## Rb2Pt3S4 in Fmmm, -3% biaxial strain in the (001) plane, other dimensions held
HSE06@PBE results
calculated minimum vertical band gap: 2.416 eV

## Cr3Co in Pm-3n, uniaxially strained by +0.8% along [001]
GGA-PBEsol results
near-Fermi-level density of states (DOS, window half-width ≈ 0.2 eV): 1.449 states/eV per atom
spin polarization ratio near the Fermi energy: -9.29 %
maximum spin magnetic moment on a single atom: 0.684 μ_B
MAE per atom (> 0 for easy axis): -0.003 meV/atom
uniaxial magnetocrystalline anisotropy constant Ku (positive for easy axis): -0.051 MJ/m³
mL (most magnetic element): 0.035 μ_B

## SO2 in Aea2, uniaxially strained by +1% along [010]
HSE06+D3 results
electron band mass: 2.77 mₑ

## Cd4Pd2GaAl in P-6m2, with the lattice vectors of Mg4Pd2GaAl
r²SCAN results
mean nearest-neighbour distance: 2.680 Å
average Cd-site bond length (11 nearest neighbors): 2.908 Å

## CePtSi in I41md, at 1.5 GPa
OFR2 results
volume: 20.1 Å3/atom

## Ge in C2/m
optB86b-vdW results
remark: doubtful: the gap is so narrow that the bands may be crossed or inverted
calculated minimum vertical band gap: 0.124 eV

## Hf3Ta2N5 in C2/m, (001) biaxial strain, ε = +1.2%
PET-MAD-S 1.6 (machine-learned potential) results
volume: 11.4 Å3/atom

## Mo3Pt5 in Pmm2, uniaxially strained by +2.4% along [100]
HSE results
calculated Eg: 0.00 eV

## TiRh in P4/mmm, +2% biaxial strain in the (001) plane
r²SCAN results
perpendicular strain ε⊥ along the (001) normal: -2.960 %

## ErZrBi in P4/nmm, at 1.5 GPa
GGA-PBEsol results
calculated Eg: 0.00 eV

## BaCu2Bi4 in Cmmm, (010) biaxial strain, ε = -1.6%
r²SCAN+D3(BJ) results
cell parameter a: 4.544 Å
b lattice parameter: 18.51 Å
unit-cell edge length c: 4.574 Å
theoretical density: 9.497 g/cm³
mean nearest-neighbour distance: 2.841 Å
distance from copper to the closest atom in its first coordination shell: 2.531 Å

## 2H-AgAlO2, under +4.5% shear between [0001] and [11-20]
HSE results
calculated minimum vertical band gap: 4.204 eV
strain energy per atom: 1.217 meV/atom
shearing stress: 0.767 GPa